Calculated properties

With r2SCAN, we obtain for Zr substituting for Hf in HfTa2N (space group P4/nmm) (1 in 8) an electronic DOS in a window of about ±0.4 eV centered on the Fermi energy of 0.631 states/eV per atom.

With PBEsol+DMFT, we obtain for the (010) surface of Rb₂P₂MnS₆ (space group P2₁/c, No. 14) (18.3 Å thick) a largest persistent d-electron local moment in the paramagnet of 4.806 μB and a maximum instantaneous local moment of a d shell of 4.826 μB.

Calculations on Ni₃Rh (space group P6₃/mmc, No. 194) with TM yield a net magnetic moment μ of 0.78 Bohr magnetons per atom.

With r2SCAN, we obtain for the (001) surface of NbZrSb (space group I4/mmm, No. 139) (7.4 Å thick) a computed energy gap of 0.00 eV.

With r2SCAN+SOC, we obtain for the (010) surface of Ti₃Hf₂Ge₄ (space group P2₁/c, No. 14) (13.7 Å thick) an electronic DOS in a window of about ±0.2 eV centered on the Fermi energy of 0.680 states/eV per atom.

With PBEsol, we obtain for Al₃ZnSc₃Ge₂ (space group P6̄2m, No. 189) a lowest q = 0 optical phonon frequency ν_opt (minus sign if imaginary) of 127.1 1/cm.

With DD-r2SCANH, we obtain for a neutral missing oxygen atom (site 2 of 4) in Nb₂ZrMgO₈ (space group C2, No. 5) (24-atom simulation cell) a computed widest band gap in the vicinity of the Fermi level of 2.752 eV and a computed E_gap (HOMO-LUMO) of 2.356 eV.

With r2SCAN+SOC, we obtain for the (101̄1) surface of Sn₈AgAu₆ (space group R3̄, No. 148) (13.1 Å thick) an electron work function of 4.42 eV.